Computed values

We ran r2SCAN on r2SCAN+rVV10 geometries on intact adsorbed NbF5 on hydroxylated α-Al2O3(0001) (15.3 bridging OH/nm²) (coverage 0.73 per nm²) (remark: a bond of the surface opens) and found that its adsorption-induced vacuum level shift ΔE_vac (relative to the surface without adsorbate) is 1.10 eV. When intact adsorbed AlEt3 on α-cristobalite SiO2(101) surface with 2.4 OSi(CH3)3 and 2.4 OH groups per nm² (coverage 0.61 per nm²) is calculated with r2SCAN on r2SCAN+rVV10 geometries (remark: one of several forms of this termination), the adsorption-induced vacuum level shift ΔE_vac (relative to the surface without adsorbate) is 0.43 eV. When reacted BCl3 (split into BCl2F (with F from the slab, with no bond to the surface) and Cl (on Si)) on Si(100)-(2×1):F with F–Si–Si–F dimers (coverage 0.85 per nm²) is calculated with r2SCAN on r2SCAN+rVV10 geometries (remark: other products may be lower), the adsorption-induced vacuum level shift ΔE_vac (relative to the surface without adsorbate) is -0.15 eV. We ran r2SCAN on r2SCAN+rVV10 geometries on reacted ZrCl4 (split into Cl3Zr (on Hf and O) and Cl (on Hf)) on hydroxylated (-111) face of monoclinic-phase HfO2 bearing 2.3 terminal and 2.3 bridging OH groups per square nanometer (coverage 0.76 per nm²) (remark: other products may be lower) and found that its adsorption-induced vacuum level shift ΔE_vac (relative to the surface without adsorbate) is 0.89 eV.